First-principles data

Formula, Symmetry, System, Functional, Remark, Energy of substitution [eV]
AgNCO, "P21/m, No. 11", "Cd incorporated on the Ag sublattice (Cd_Ag), 1-in-8 replacement", r2SCAN+D3(BJ), -, 0.32
nickel silicide NiSi, "Pmmn, No. 59", "Zn incorporated on the Si sublattice (Zn_Si), 1-in-16 replacement", BLYP, doubtful: it includes the strain energy of another functional's geometry, -0.54
RhCuAl2, Fm-3m, "Si substituting for Al, 1 in 16", MACE-MPA-0 (machine-learned potential), -, 0.76
InHgAsSe, "R3m, No. 160", "Ti incorporated on the In sublattice (Ti_In), 1-in-7 replacement", DFT-PBEsol, -, 0.08
Ba4PdAg3, Pmm2, "Pt substituting for Pd, 1 in 4", PET-OMat-S (machine-learned potential), -, -0.42
YSc2Pd4Zn intermetallic, "R-3m, No. 166", "Li incorporated on the Zn sublattice (Li_Zn), 1-in-4 replacement", r2SCAN+rVV10, -, 0.30
Ag3Zn4Al2 intermetallic, "C2/m, No. 12", "Cu incorporated on the Ag sublattice (Cu_Ag) (next to 2 Ag, 4 Al and 6 Zn), 1-in-12 replacement", DFT-HSE06, -, -0.07
Nb3WMo4 intermetallic, "P4/mmm, No. 123", "Bi incorporated on the W sublattice (Bi_W), 1-in-4 replacement", optB88-vdW, doubtful: it includes the strain energy of another functional's geometry, 3.49
Cu2ScYO2Se2, "P4mm, No. 99", "La incorporated on the Y sublattice (La_Y), 1-in-4 replacement", DFT-PBEsol, -, 0.17
Fe7Ni intermetallic, "P4/mmm, No. 123", "Co incorporated on the Ni sublattice (Co_Ni), 1-in-4 replacement", DFT-PBEsol, doubtful, 0.15
palladium ruthenium fluoride PdRuF6, "R-3, No. 148", "Fe incorporated on the Ru sublattice (Fe_Ru), 1-in-4 replacement", DFT-PBEsol, -, -1.79
RhCu2Al3 intermetallic, "P4/mmm, No. 123", "Pb incorporated on the Al sublattice (Pb_Al) (next to 6 Al, 4 Cu and 4 Rh), 1-in-12 replacement", r2SCAN-L, doubtful: it includes the strain energy of another functional's geometry, 2.93
zinc vanadium oxide Zn3V2O8, "Cmce, No. 64", "As incorporated on the O sublattice (As_O) (4-fold site), 1-in-16 replacement", DFT-HSE06, doubtful: it includes the strain energy of another functional's geometry, 6.05
titanium tantalum aluminum carbide TiTa5Al2C4, "P3m1, No. 156", "Ga incorporated on the Al sublattice (Ga_Al) (next to 6 Al and 6 Ta), 1-in-8 replacement", r2SCAN+rVV10, -, 0.07
zirconium oxide Zr4O, "R-3, No. 148", "Cl incorporated on the O sublattice (Cl_O) (site 1 of 2), 1-in-6 replacement", DFT-PBEsol, doubtful: two programs disagree under PBEsol, 4.29
InSn2SbSe5, "P21, No. 4", "Al incorporated on the Sn sublattice (Al_Sn) (2-fold site), 1-in-8 replacement", DFT-r2SCAN, doubtful: it includes the strain energy of another functional's geometry, -0.05